Q: What does TASK on r2SCAN geometries give for 4H-SiC (P63mc) with Mg on 6.25% of the Si sites (3.0×10²¹ cm⁻³) (periodic array of neutral dopants, site beside 4 C (quasi-cubic), at the undoped r2SCAN lattice, site symmetry 3m, no spin-orbit coupling) (remark: not checked against measurements; another form is close in energy, and other methods may prefer it; the valence band edge is ill-defined)?
A: The dopant-induced shift ΔE of the lowest-lying sublevel of the minority-spin valence-band edge is -0.157 eV, the minority-spin spectral weight of the lowest VBM sublevel is 71 %, the energy shift on doping of the second-lowest component of the split valence band maximum in the minority-spin channel is 1.556 eV and the spectral weight of the second-lowest VBM-derived level (minority spin) is 22 %.

Q: What does rev-vdW-DF2 give for the reaction (Cp)* → cyclo[CCHCHCHCH]* + H* on Si-terminated NiSi2(111) precovered with 7.8 O per nm² (1.15 nm² surface supercell) (remark: this method missed its lab check on clean surfaces' barriers; the surface itself rearranges; the layer rearranges into a lower form than its reference; the layer has a lower arrangement that the search missed; counts from the reactant's rearranged layer; the search may have missed a lower arrangement of the layer; may include a further rebuilding of the surface)?
A: The activation energy from the adsorbed reactant is 1.57 eV.

Q: What does LC-ωPBE-D3(BJ)/SMD//B3LYP-D4 give for the aqueous cleavage of the Si-O bond of Si-OH at a corner of the cube Si8O12, whose other corners bear H (a cluster model of SiO2) by H3PO4 (3 further explicit waters, etchant at 1 mol/L, an alternative to the lowest path found, associative path) (remark: this method missed its lab check)?
A: The Gibbs free energy barrier at 25 °C (largest rise from the reactants or any preceding minimum) is 73.0 kJ mol⁻¹.

Q: What does PBEsol on r2SCAN geometries give for tin interstitial in amorphous ZrO2 (q = +4, cell-to-cell mean) (remark: not checked against measurements; a learned potential made the glass; a saddle is unconfirmed; a lower path may be missing)?
A: The barrier to diffuse 10 Å from its lowest-energy site is 4.34 eV.

Task: estimate the DD-r2SCAN result for a complex of a missing oxygen atom and nitrogen on the oxygen site in bixbyite indium oxide (total spin moment of 0 μB in the +3 charge state and 1 μB in the +2 charge state, with a metastable structure in the +2 charge state) (remark: one charge is never the lowest (negative U); the pair isn't bound at some charges; such values missed their lab check).
Answer: vertical excitation energy from the defect level to the CBM, initial charge state +2 1.29 eV

Task: estimate the PBEsol ΔSCF on r2SCAN+rVV10 geometries result for a Zn atom (in C2H5Zn; bonded to C, and to 2 O of the surface) of the adsorbed product of the step ZnEt2 → ZnEt* + Et* on clean rutile TiO2(110) (coverage 0.87 × 10¹⁴ cm⁻²) (remark: its lab check passed, but had no case like this; its calibration, in a metal, may not carry over; the product may have lower forms).
Answer: BE(Zn 2p3/2) relative to E_vac of the surface prior to adsorption (single-line experimental calibration) 1027.60 eV

Task: estimate the ωB97X-D3(BJ) result for the saddle point for the gas-phase RhCl(PF3)2 + SiHCl3 → Rh(SiCl3)(PF3)2 + HCl silylation reaction (step 1 of 2 on the singlet surface).
Answer: r_H–Cl (bond formed during the reaction) 2.88 angstrom and Mayer bond order (MBO) of the H–Cl bond created during the reaction 0.00

Q: What does binary-encounter-Bethe (BEB) theory on G0W0 levels//ωB97X-D3(BJ) give for gaseous AsH2(NHMe) (name: (methylamino)arsine) (remark: not checked against measurements)?
A: The kiz (Maxwellian, Te = 2 eV) is 3.6e-16 m³/s, the kiz (Maxwellian, Te = 3 eV) is 2.7e-15 m³/s, the kiz (Maxwellian, Te = 5 eV) is 1.6e-14 m³/s and the kiz (Maxwellian, Te = 10 eV) is 8e-14 m³/s.